When the reaction Hf(NMe2)4 → Hf(NMe2)3* + NMe2* (Hf(NMe2)4 = tetrakis(dimethylamido)hafnium) on pristine Si–Co–Si trilayer-terminated CoSi2(111) (1.10 nm² cell) is calculated with optB88-vdW//r2SCAN+rVV10 (remark: r2SCAN+rVV10 missed its lab check on barriers; crowded by its periodic images), the energy barrier with respect to the adsorbed state is 0.56 eV and the transition-state energy referenced to the reactants at infinite separation is -2.52 eV. We ran PBE0-D3(BJ)//ωB97X-D3(BJ) on dissociative ionization of gas-phase SbF4 by electron impact to give SbF3⁺ + F + 2e⁻ (remark: not checked against measurements) and found that its thermochemical onset at 0 K is 13.56 eV.